Calculated properties

Formula & Space group & Case & Theory & Cell volume per atom [A^3/atom] \\
\hline
TaRuIrCo & Pmmm & at 7.5 GPa & vdW-DF-cx & 13.4 \\